Calculated properties

Calculations on WCr2Ga [P4/mmm] with DFT (r2SCAN) yield a reflectance (450 nm) of 53 %, a reflectance (550 nm) of 56 %, a reflectance (633 nm) of 53 % and a reflectance (650 nm) of 52 %.